DFT results

When H interstitial near the GeO2–Ge(001) interface (z = 1.7 Å into a-GeO2 (z = 0 at interface 1), nearest bonded atoms 1 O at q = +1 and 1 H at q = -1) is calculated with HISS (remark: one site in one model; a metastable level in HSE06; its rebonding leaves an atom further out short of a bond; the defect moves or rebonds away from this site; the H stays a proton, with its electrons on the stack's own atoms; its depth differs with its charge; the same calculation in HSE06 missed its lab check), the energy of the 0/-1 charge transition level above the valence-band maximum of germanium is 0.34 eV.
When V_O near the Al2O3/Ge(001) interface (Al2O3/Ge(001) interface 1 (upper Ge face), 1.4 Å into the a-Al2O3, site coordinated by 1 Al and 1 Ge) is calculated with hybrid DFT (HSE06) (remark: one site in one model; a metastable level; includes a wider rearrangement of the stack; the carrier is trapped on other atoms nearby; not converged with the cell's size; a lower structure may be missing; this method missed its lab check), the energy of the +2/+1 charge transition level above the valence-band maximum of germanium is 0.36 eV, the Ec − E(+2/+1), Ge is 0.30 eV, the (+2/+1) charge transition level above the VBM of amorphous Al2O3 is 2.64 eV and the E_CBM(a-Al2O3) − ε(+2/+1) is 2.80 eV.